Calculated properties

[HSE06 ΔSCF on r2SCAN+rVV10 geometries] hydroxylated monoclinic HfO2(001), with 7.6 bridging OH per nm², C atom (bonded to H and 2 C) of intact adsorbed hexafluoroacetylacetone (enol), coverage 0.95 per nm² (remark: its lab check passed, but had no case like this; at best metastable, as a reacted form is lower): E_B(C 1s) (adsorbate-free surface E_vac = 0, calibrated to one experimental line) = 289.61 eV
[r2SCAN-D4//ωB97X-D3(BJ)] gas-phase abstraction Ir(cod)Cp + CH3 → Ir(cyclo[CH2CH2CHCHCH2CHCHCH])Cp + CH4, cod: 1,5-cyclooctadiene (remark: the same calculation in ωB97M-V missed its lab check on transition metals' reaction enthalpies): H(products) − H(reactants) at 298 K = -59.5 kJ mol⁻¹
[RPBE//r2SCAN+rVV10] H/Ge(111) at a coverage of one H on every top-layer Ge atom, etch step (*Ge)Ge(OH)3 + HF(g) → *GeH + GeF(OH)3(g) (HF breaking the last Ge-Ge back bond; once the site has reacted with 2 H2O), cell area 1.25 nm² (remark: not checked against measurements): E_ads = E(surface + reactant) − E(surface) − E(reactant) = -0.30 eV
[r2SCAN with a full core hole] amorphous In-Zn oxide (In:Zn = 5:1), O atom (neighbours In at 2.07 Å (which has 5 O), In at 2.08 Å (5 O), In at 2.08 Å (6 O)), defect-free, quenched sample 6, 1 eV broadening, energy scale calibrated to ZnO's measured peak (remark: not checked against measurements; a learned potential made the glass): oxygen K-edge photoabsorption cross section at peak 1 of 3 = 1.09 Mb, oxygen K-edge photoabsorption cross section at peak 2 of 3 = 0.71 Mb, σ_peak (O K-edge XAS, peak 3 of 3) = 0.47 Mb